Computed values

compound	space group	system	method	G-modulus [GPa]	Young modulus [GPa]
AsNV$_{3}$	Cmcm, #63	-	DFT (r2SCAN)	80	205
GaLaPt	Pnma, #62	no spin	DFT (r2SCAN)	26	72
C$_{4}$Ta$_{3}$Y	P4/mmm, #123	-	DFT (r2SCAN)	202.6	488
Fe$_{2}$PSi	Pmn2$_{1}$, #31	no spin	DFT (r2SCAN)	159	388
B$_{3}$MnRe$_{2}$	Cmcm, #63	-	DFT (PBE)	145	378
LaZn$_{2}$	Imma, #74	-	DFT (PBE)	18	48
Br$_{6}$DyLiRb$_{2}$	Fm$\bar{3}$m, #225	-	DFT (PBE)	8	21
EuSnZn	P6$_{3}$mc, #186	-	r²SCAN+rVV10	40	95